[PBE] Sr2RuSnO6 (P4/mmm) (remark: doubtful): density of states within about 0.2 eV of the Fermi energy = 0.366 states/eV per atom, spin polarization near the Fermi level = -2.04 %, max. atomic spin moment ms = 1.049 Bohr magnetons
[PET-OMat-S (machine-learned potential)] Bi2S3 (bismuth(III) sulfide), 2D sheet, ε_biax = -1% in plane: frequency of the lowest Γ-point optical mode (negative values denote imaginary frequencies) = 35.19 cm-1